Calculated properties

1. tetragonal La3Mg4Lu (P4/mmm), (001)-plane biaxial strain: +2.25%: r2SCAN+D4 volume 30.1 Å³ per atom
2. trigonal NbSn2S2Se4 (P3m1): r2SCAN+D3(BJ) lattice constant a 3.603 Å, lattice constant c 19.07 Å, density 5.503 g/cm³, mean distance to the nearest neighbour 2.655 Å, shortest distance from Se to its first shell of neighbours 2.703 Å, longest distance from Se to its first shell of neighbours 3.477 Å
3. tetragonal CrPt4CoP (P4/mmm): PBEsol (remark: doubtful) bulk modulus 235 GPa
4. orthorhombic Rh5Ag (Cmmm): r2SCAN bulk modulus 236 GPa
5. PtCu3 (Pm-3m): PBEsol (remark: doubtful) mean Fermi velocity 5.078 10⁵ m/s
6. tetragonal Hf3Zr3Ru4Ir2 (P4/mmm): HSE06 calculated band gap 0.00 eV
7. monoclinic VPt4Se10 (C2/m): r2SCAN+rVV10 mean distance from the V site to its 6 nearest neighbours 2.534 Å
8. monoclinic ReMo2Te6 (C2/m): rVV10 density of states within about 0.2 eV of the Fermi level 0.647 states/eV per atom
9. orthorhombic BaScCuS3 (Cmcm): r2SCAN formation energy -1.91 eV per atom
10. triclinic HfZrMo2O10 (P-1): r2SCAN+D3(BJ) calculated smallest direct gap 2.545 eV
11. tetragonal NaBeBi (P4/nmm): HSE06 calculated band gap 0.83 eV
12. trigonal PbMg2S3 (P3m1): r2SCAN+rVV10 volume 25.8 Å³ per atom
13. cubic Hf4Ta4MnFe7 (P-43m): SevenNet-l3i5 (machine-learned potential) longitudinal speed of sound in a polycrystal 4.223 km/s, transverse speed of sound in a polycrystal 1.508 km/s, elastic Debye temperature 207.7 K
14. monoclinic Sr4SbAsBr2 (P2_1/m): r2SCAN hole mass (harmonic mean over directions) 0.646 m_e
15. RuIr2Si2 (P-3m1): PET-OMat-S (machine-learned potential) (remark: without LO-TO splitting) highest zone-center phonon frequency 377 cm⁻¹
16. orthorhombic SnGe5Pb2 (Pmm2): PBEsol density of states within about 0.2 eV of the Fermi level 0.136 states/eV per atom